Computed values

At the ωB97X-D3(BJ) level, the TS of the addition reaction WO2Cl2(g) + Si2H6(g) → WO(SiH3O)(SiH3)Cl2(g) (singlet path) shows a modulus of the imaginary frequency ω‡ of 224 cm^-1, a length of the extra tungsten-silicon bond connecting the two reaction partners of 2.84 angstrom, a MBO(W–Si) for the additional bond between reactants 1 and 2 of 0.28 and a Σq_Hirshfeld (atoms of reactant 1) of -0.13 e.
At the ωB97X-D3(BJ) level, the transition state of the gas-phase silylation WH2Cp2 + Si2H6 → WH(SiH3)Cp2 + SiH4 (singlet path) shows a modulus of the imaginary frequency ω‡ of 222 cm^-1, a length of the extra hydrogen-silicon bond connecting the two reaction partners of 1.79 angstrom, a MBO(H–Si) for the additional bond between reactants 1 and 2 of 0.23 and a Σq_Hirshfeld (atoms of reactant 1) of 0.55 e.